Q: What does transition-state theory on optB88-vdW//r2SCAN+rVV10 (no better than guessing on published processes) give for the initial uptake of tricarbonyl(trimethylenemethane)ruthenium with no inhibitor on bare Ir(111) versus amorphous SiO2 with 4.1 OH per nm² (precursor at 10 Pa) (remark: r2SCAN+rVV10 missed its lab check on sticking probabilities; first steps on ideal surfaces, not a film's selectivity; one patch of a glass that a learned potential made; the reference surface relaxed to a lower form; the slab has a lower form; this approach missed its lab check on selectivity; uptake on Ir(111) may be too high)?
A: The log10 of the uptake rate on Ir(111) over that on SiO2 (150 °C) is 4.6.